Calculated properties

compound & case & theory & remark & Mo 3d5/2 binding energy (referenced to the Fermi level, calibrated to one measured line) [eV] & Mo 3d5/2 chemical shift referenced to the substrate's own Mo 3d5/2 line [eV] & initial-state Mo 3d5/2 chemical shift referenced to the substrate signal [eV] & final-state contribution to the Mo 3d5/2 core-level shift relative to the substrate peak [eV] \\
\hline
Mo(110) slab with a p(2×1) array of O adatoms in threefold-coordinated hollows (½ monolayer) & surface Mo atom (bonded to H, 2 O and 10 Mo; 1.1 Å below the adsorbate-free surface's top heavy atom) beside reacted SiH2(NHtBu)2 (split into C8H21N2Si (on O) and H (on Mo)), at a coverage of 0.55/nm² & r2SCAN ΔSCF on r2SCAN+rVV10 geometries & its lab check passed, but had no case like this; other products may be lower & 228.27 & 0.37 & 0.49 & -0.12 \\